DFT results

Crystal, Space group, Functional, Energy of mixing from GaSb and GaP in the F-43m structure [meV/atom]
ordered GaSb0.5P0.5, P-4m2, PBE, 67.20